Simulation summary

According to PBEsol, LuNi2 Laves phase in Fd-3m (remark: doubtful) has a Drude plasma energy (mean over directions) of 3.261 eV and a resistivity times mean free path, ρλ (mean over directions) of 15.54 10⁻¹⁶ Ω m².